Computed values

Calculations on the (110) surface of monoclinic MgSr2TeO6 (C2/m, no. 12) with r2SCAN (remark: about 2.2 eV more on a face of like energy) yield a χ (semilocal DFT) of 1.16 eV and an E_vac − E_VBM (semilocal DFT) of 4.69 eV.
Calculations on orthorhombic InCo2Gd2 (Cmmm, no. 65) with r2SCAN yield a rigidity modulus of 37 GPa and a Young's modulus of elasticity of 94 GPa.
Calculations on hexagonal SnLiP (P6_3mc, no. 186) with HSE06 yield a calculated minimum vertical gap between the valence and conduction bands of 1.45 eV and a calculated band gap including spin-orbit coupling of 0.78 eV.
With r2SCAN, we obtain for orthorhombic Ga5As3Se3 (Pmm2, no. 25) a formation energy per atom of -0.6 eV atom⁻¹.
Calculations on MgHgCd2Te4 (I-4) with r2SCAN+rVV10 yield a calculated energy gap of 1.2 eV.
With r2SCAN, we obtain for triclinic KSbSe2 (P-1, no. 2) a r2SCAN high-frequency relative permittivity of 6.62.
With r2SCAN, we obtain for monoclinic AlMgLiSe3 (P2_1, no. 4) a r2SCAN high-frequency relative permittivity of 4.41.
Calculations on rhombohedral SnAu2Ag3 (R32, no. 155) with r2SCAN yield a D_calc of 12.65 g/cm^3, a ΔE vs. competing phases of 50 meV/atom, a cohesive energy of the solid of 3.15 eV atom⁻¹ and a density of states at the Fermi level of 0.29 per eV per atom.
Calculations on monoclinic FeCd12Hg11O24 (C2/m, no. 12) with r2SCAN yield a bulk modulus K of 57 GPa.
With r2SCAN, we obtain for the (102) surface of orthorhombic GaInY2Ge (Pmc2_1, no. 26) a surface energy γ of 1.1 J m-2.
With r2SCAN, we obtain for the (114) surface of orthorhombic Au4Ag4Ba3 (Immm, no. 71) a r2SCAN molecular adsorption energy of H2 of -0.07 eV.
Calculations on chalcopyrite BeGeAs2 with r2SCAN+rVV10 yield a minimum swap energy ΔE_swap over pairs of unlike atoms of 0.84 eV.
Calculations on tetragonal Zn5TeSe4 (I-4m2, no. 119) (start: r²SCAN) with G₀W₀@r2SCAN yield a smallest vertical quasi-particle gap at the G₀W₀ level with an r²SCAN reference of 2.36 eV and a G₀W₀/r²SCAN gap difference E_g(direct) − E_g(fundamental) of 0.00 eV.
Calculations on (NO2)8Au(AsF6)7F6 (P-1) with r2SCAN+rVV10 yield a bulk modulus K of 21 GPa.
With r2SCAN, we obtain for tetragonal InCdAgS3 (I-42d, no. 122) a formation energy per atom of -0.7 eV atom⁻¹.
With the study of a defect (r2SCAN+rVV10, against HSE06's band edges), we obtain for interstitial Al in As2Te2Se (R-3m) a defect formation energy (DFE) with E_F at the center of the band gap, under defect-favoring growth conditions of 1.59 eV and an interstitial E_f at E_F = E_g/2 (elemental chemical potential) of -0.54 eV.
Calculations on orthorhombic NiTmGe3 (Cmmm, no. 65) with r2SCAN yield a D_calc of 8.48 g/cm^3, a ΔE vs. competing phases of -4 meV/atom and a density of states at the Fermi level of 0.24 per eV per atom.
Calculations on tetragonal La2CaS4 (I-42d, no. 122) with an optimally tuned hybrid (PBE-based, with a spin-orbit correction) yield an excess of the minimum direct energy gap over E_g as predicted by the optimally tuned hybrid of 0.00 eV.
Calculations on MgZrN2 (I41/amd) with r2SCAN yield a magnetic moment of 0.0 μB per atom.
Calculations on trigonal CrAl7Ag8O16 (P-3m1, no. 164) with r2SCANh yield an average volume per atom of 11 Å^3/atom.
With r2SCAN+rVV10, we obtain for monoclinic Cs3HTe2 (P2_1/c, no. 14) a formation energy per atom of -0.9 eV atom⁻¹.
Calculations on F on O's site in Ti2SnO6 (P-31m) with a hydrogen-like model (on r2SCAN's band mass) (remark: a hydrogen-like estimate) yield a HSE06 depth of the defect's deepest level from the nearer band edge of 0.01 eV and a dopant donor level below the CBM (HSE06) of 0.01 eV.
With r2SCAN+rVV10, we obtain for rhombohedral SnHfO3 (R-3, no. 148) a formation energy per atom of -2.8 eV atom⁻¹.
Calculations on tetragonal InMg8 (I4/mmm, no. 139) with r2SCAN yield an average volume per atom of 22 Å^3/atom.
Calculations on orthorhombic SnZn2GeN4 (Pmn2_1, no. 31) with DD-r2SCANH with spin-orbit coupling yield a calculated energy gap of 2.2 eV.
Calculations on monoclinic W5V5Si6 (Cm, no. 8) with r2SCAN yield an average volume per atom of 14 Å^3/atom.
With DD-r2SCANH with spin-orbit coupling, we obtain for chalcopyrite AgInSe2 (I-42d) an energy by which the lowest direct gap exceeds the band gap with the DD-r2SCANH functional of 0.00 eV.
With r2SCAN, we obtain for orthorhombic CuTi3S (Cmcm, no. 63) a bulk modulus K of 127 GPa.
With r2SCAN, we obtain for the point defect Va_{Th}^× in tetragonal InPd2Th2 (P4/mbm, no. 127) a change in net magnetic moment per vacancy of 0.00 Bohr magnetons.
With r2SCAN+U, we obtain for triclinic CoCu7Sr16O28 (P1, no. 1) (remark: the magnetic order is undecided) a maximum local magnetic moment of 2.12 Bohr magnetons, a volume magnetization μ_0M of 0.03 T and a min(E_non-FM) − E_FM of 0.0 meV per magnetic atom.
Calculations on rhombohedral MoCu2Br6 (R-3, no. 148) with r2SCAN+rVV10 yield an exfoliation energy normalised by in-plane area of 17.7 meV/Å².
Calculations on Sc11Ga20VO48 (F222) with HSE06 yield a calculated energy gap of 4.5 eV.